## WV2O6 (space group P42/mnm), Mo substituting for W, 1 in 4
HISS results
total magnetic moment per cell: 16 Bohr magnetons
largest local spin magnetic moment μ_spin: 1.636 Bohr magnetons

## Ag2 As1 Na1 O4 (space group I-42m, No. 121), (100) surface plane, t_film = 9.9 Å
MACE-MPA-0 (machine-learned potential) results
surface energy per unit area: 0.6 J m⁻²

## Cd3 Se1 Te2 (space group P2, No. 3), neutral vacant Te site (site 3 of 3), 24-atom simulation cell, with respect to the elemental phases
PET-OMat-S+D3(BJ) (machine-learned potential) results
formation enthalpy: 2.3 eV

## Ag1 Pt2 Sc4 Zn1 (space group R-3m, No. 166), (11-20) surface plane, t_film = 7.0 Å
DFT (r2SCAN) results
electronic density of states near the Fermi level (within about 0.2 eV): 0.757 states/eV per atom

## Co2 In1 Nb2 (space group P4/mbm, No. 127), (100) surface plane, t_film = 3.5 Å
hybrid DFT (HSE06) results
computed bandgap energy: 0.0 eV

## Ba1 Bi2 Ca1 Hg1 (space group Cmc2_1, No. 36)
DFT (PBEsol) results
remark: without LO-TO splitting
highest-frequency Γ mode without LO–TO splitting: 200 cm^-1

## S5 Te2 Zn7 (space group P1, No. 1), Sb-for-S substitution (site 3 of 5), 1 out of 10
PET-OMAD-S+D3(BJ) (machine-learned potential) results
substitution energy: 2.8 eV

## Pd3Al (space group I4/mcm), (101) surface, 8.9 Å film
hybrid DFT (HSE06) results
electronic density of states near the Fermi level (within about 0.2 eV): 0.238 states/eV per atom

## Co3 Nb2 Sn1, (10-10) film, film thickness ~9 Å, plane indexed on the ordered lattice
hybrid DFT (HSE06) results
vacuum work function: 4.2 eV

## stannite CuZn2InS4, (100) surface plane, t_film = 13.6 Å
HLE16 results
E_vac − E_VBM: 6.4 eV

## Ag2 La3 Zn1 (space group P4/mmm, No. 123)
hybrid DFT (HSE06) results
remark: doubtful: it includes the strain energy of another functional's geometry
formation enthalpy: -0.3 eV atom⁻¹

## Sr3BSbO3 (space group P63/mmc), Se substituting for Sb, 1 in 6
WC results
computed width of the largest electronic gap close to EF: 1.963 eV
computed energy gap between occupied and unoccupied states: 0.000 eV

## O12 V6 W1 (space group R-3, No. 148), neutral vacant O site (4-fold site), periodic cell with 38 atoms
DFT (r2SCAN) results
mean radial displacement of the defect's first coordination shell (positive outward): -0.034 Å
max. displacement of host atoms: 0.248 Å

## PbO2 (space group Pnma), Cd substituting for Pb, 12.5% Cd
DFT (PBEsol) results
electronic density of states near the Fermi level (within about 0.4 eV): 0.792 states/eV per atom

## Al1 Ca2 Ge3 Zn4 (space group P-4m2, No. 115), Ni-for-Zn substitution (site 3 of 3), 1 out of 16
DFT (r2SCAN) results
substitution energy: -0.8 eV

## Bi1 Na1 O6 Sc2 (space group R3, No. 146), neutral Na-on-Bi antisite, 40-atom simulation cell, with respect to the elemental phases
SevenNet-0 (machine-learned potential) results
formation enthalpy: 4.1 eV